Computed values

ZrO<sub>2</sub>:Ce (Pca2₁, Ce on 6.25% of cation sites), clamped to the polar phase's (001) plane at +3% biaxial strain, in its own lowest orientation, one quasi-random Zr30Ce2O64 cell by r2SCAN+rVV10 -> effective number of nearest neighbors of Ce 6.6, mean bond length around Ce 2.283 angstrom, effective number of nearest neighbors of Zr 6.4, mean bond length around Zr 2.155 angstrom, effective number of nearest neighbors of O 3.2, mean bond length around O 2.161 angstrom